crystal	space group	system	method	remark	result
InAlB2N4	No. 6	-0.75% uniaxial strain along [001]	PBEsol	-	E_strained − E_unstrained 0.674 meV atom⁻¹; axial stress under uniaxial loading (tensile positive) -2.985 GPa
BeGaAlSe4	I-4	-1.6% biaxial strain in the (001) plane	r²SCAN	-	E_strained − E_unstrained 3.127 meV atom⁻¹; ⟨σ_∥⟩ (tension positive) -1.428 GPa
Rb4SSe	No. 123	-1% biaxial strain in the (001) plane	vdW-DF-cx	-	E_strained − E_unstrained 0.974 meV atom⁻¹; ⟨σ_∥⟩ (tension positive) -0.375 GPa
hexagonal diamond elemental silicon	-	-3% biaxial strain in the (10-10) plane	PET-OMAD-S (machine-learned potential)	-	E_strained − E_unstrained 20.97 meV atom⁻¹; ⟨σ_∥⟩ (tension positive) -5.824 GPa
Sn3S2Se4	No. 164	+4.5% biaxial strain in the (0001) plane	r²SCAN+D3(BJ)	-	E_strained − E_unstrained 39.00 meV atom⁻¹; ⟨σ_∥⟩ (tension positive) 5.135 GPa
Cd3SnSe4	No. 121	+2% uniaxial strain along [100]	r²SCAN	-	E_strained − E_unstrained 0.655 meV atom⁻¹; axial stress under uniaxial loading (tensile positive) 0.352 GPa
HfTiS4	No. 164	+3.6% biaxial strain in the (0001) plane, other dimensions held	SCAN+rVV10	-	E_strained − E_unstrained 27.59 meV atom⁻¹; ⟨σ_∥⟩ (tension positive) 5.842 GPa
Ag8Al	I4/mmm	+3% biaxial strain in the (110) plane	SevenNet-l3i5 (machine-learned potential)	-	E_strained − E_unstrained 4.993 meV atom⁻¹; ⟨σ_∥⟩ (tension positive) 1.326 GPa
mercury(II) telluride	No. 154	+1.2% shear strain between [11-20] and [0001]	r²SCAN	-	E_strained − E_unstrained 0.221 meV atom⁻¹; shear stress component 0.179 GPa
Mg4Cd2TeSe5	P1	+2% uniaxial strain along [001]	r²SCAN	-	E_strained − E_unstrained 1.628 meV atom⁻¹; axial stress under uniaxial loading (tensile positive) 0.941 GPa
Na2LiTaS4	No. 111	-2% uniaxial strain along [100]	PET-OMat-S+D3(BJ) (machine-learned potential)	-	E_strained − E_unstrained 1.167 meV atom⁻¹; axial stress under uniaxial loading (tensile positive) -0.567 GPa
In3GaP3As	Amm2	+3% biaxial strain in the (001) plane, other dimensions held	SevenNet-0 (machine-learned potential)	-	E_strained − E_unstrained 16.93 meV atom⁻¹; ⟨σ_∥⟩ (tension positive) 3.272 GPa
Mg2Zn2STe3	Pmm2	+3% uniaxial strain along [100], other dimensions held	PET-MAD-S 1.6 (machine-learned potential)	-	E_strained − E_unstrained 5.675 meV atom⁻¹; axial stress under uniaxial loading (tensile positive) 2.051 GPa
Ba3CaSe4	No. 123	-4.5% uniaxial strain along [110]	PBEsol	-	E_strained − E_unstrained 23.77 meV atom⁻¹; axial stress under uniaxial loading (tensile positive) -5.605 GPa
KAgC2	No. 123	-1.5% biaxial strain in the (110) plane	r²SCAN+D3(BJ)-ATM	-	E_strained − E_unstrained 6.116 meV atom⁻¹; ⟨σ_∥⟩ (tension positive) -2.907 GPa
InAl2NAs2	No. 156	-1% biaxial strain in the (0001) plane	PET-OMat-S (machine-learned potential)	-	E_strained − E_unstrained 2.226 meV atom⁻¹; ⟨σ_∥⟩ (tension positive) -1.725 GPa
33R-carborundum	-	-1% biaxial strain in the (11-20) plane	r²SCAN	-	E_strained − E_unstrained 3.762 meV atom⁻¹; ⟨σ_∥⟩ (tension positive) -5.913 GPa
FeSi-type RuSi	P213	-3% uniaxial strain along [001]	r²SCAN	-	E_strained − E_unstrained 8.472 meV atom⁻¹; axial stress under uniaxial loading (tensile positive) -7.214 GPa
Ba2SeH2	No. 139	-1% biaxial strain in the (100) plane	r²SCAN+D3(BJ)	-	E_strained − E_unstrained 1.303 meV atom⁻¹; ⟨σ_∥⟩ (tension positive) -0.883 GPa
BaSrAl2Ga2O8	P-3	-0.5% biaxial strain in the (0001) plane	PBEsol	-	E_strained − E_unstrained 0.484 meV atom⁻¹; ⟨σ_∥⟩ (tension positive) -1.117 GPa
CdMg4S4Se	I-4m2	-1.5% biaxial strain in the (110) plane	PBEsol+D3	-	E_strained − E_unstrained 1.562 meV atom⁻¹; ⟨σ_∥⟩ (tension positive) -0.743 GPa
In3Ga2P3Sb2	No. 160	+3% uniaxial strain along [1-100], other dimensions held	PET-OMat-S+D3(BJ) (machine-learned potential)	-	E_strained − E_unstrained 5.831 meV atom⁻¹; axial stress under uniaxial loading (tensile positive) 2.270 GPa
α-titanium	No. 194	+2% uniaxial strain along [0001]	GFN1-xTB (tight binding)	-	E_strained − E_unstrained 4.480 meV atom⁻¹; axial stress under uniaxial loading (tensile positive) 3.211 GPa
polonium(IV) oxide	No. 225	+1% biaxial strain in the (001) plane	r²SCAN	-	E_strained − E_unstrained 3.325 meV atom⁻¹; ⟨σ_∥⟩ (tension positive) 3.891 GPa
CsScS2	P63/mmc	-4.5% uniaxial strain along [1-100], other dimensions held	LDA	-	E_strained − E_unstrained 15.77 meV atom⁻¹; axial stress under uniaxial loading (tensile positive) -4.812 GPa
rock-salt SnSe	Fm-3m	-1.5% uniaxial strain along [111]	PBEsol	-	E_strained − E_unstrained 0.987 meV atom⁻¹; axial stress under uniaxial loading (tensile positive) -0.732 GPa
barium zirconium oxide	No. 140	-3% biaxial strain in the (001) plane	r²SCAN	doubtful	E_strained − E_unstrained 26.50 meV atom⁻¹; ⟨σ_∥⟩ (tension positive) -9.760 GPa
Sr2AsBr	R-3m	+2.4% biaxial strain in the (0001) plane	TPSS	-	E_strained − E_unstrained 7.296 meV atom⁻¹; ⟨σ_∥⟩ (tension positive) 1.414 GPa
SiS2	Pna21	+1.5% biaxial strain in the (001) plane, other dimensions held	PET-OMAD-S (machine-learned potential)	-	E_strained − E_unstrained 1.924 meV atom⁻¹; ⟨σ_∥⟩ (tension positive) 0.922 GPa
tellurium	No. 152	-0.5% uniaxial strain along [0001]	PBEsol+D3	doubtful: it relaxed to a cell whose proportions differ from the given one's by over 8%	E_strained − E_unstrained 0.169 meV atom⁻¹; axial stress under uniaxial loading (tensile positive) -0.331 GPa
Ca2AuCuP2	No. 187	-1% biaxial strain in the (10-10) plane	HSE06	-	E_strained − E_unstrained 1.782 meV atom⁻¹; ⟨σ_∥⟩ (tension positive) -1.459 GPa
W2Se3Te	P3m1	+3% biaxial strain in the (0001) plane	LDA	-	E_strained − E_unstrained 24.09 meV atom⁻¹; ⟨σ_∥⟩ (tension positive) 5.998 GPa